Task: estimate the SOGGA result for the point defect Bi_Cu in CuAu-ordered copper indium disulfide (1 in 8) (remark: doubtful: it includes the strain energy of another functional's geometry).
Answer: substitutional energy 2.19 eV

Task: estimate the r2SCAN meta-GGA result for a neutral In-on-Mn antisite in V6MnIn (Pm-3) (32-atom cell, from the pure elements).
Answer: formation energy E_f -0.05 eV

Task: estimate the HSE06 hybrid DFT result for KTbS₂ (R3̄m, no. 166).
Answer: largest local magnetic moment (spin contribution) 5.899 μB

Task: estimate the r2SCAN+rVV10 result for a neutral La vacancy (15-fold site) in La3Pt3Ge (P-1) (28-atom cell, from the pure elements).
Answer: formation energy E_f 3.89 eV